Simulation summary

Crystal & Case & Functional & Remark & Hirshfeld charge q(Fe) [e] & min. signed Hirshfeld charge on one CO ligand [e] & Most positive Hirshfeld charge on a single CO ligand [e] & Hirshfeld charge q(PF₃) [e] & Integrated spin density on the Fe atom (Hirshfeld partitioning) & min. Hirshfeld spin on one CO ligand \\
\hline
gaseous Fe(CO)3(PF3) & name: tricarbonyl(trifluorophosphine)iron & ωB97X-D3(BJ) & a ground state's spin is unsure & -0.04 & -0.03 & 0.01 & 0.04 & 1.68 & 0.01 \\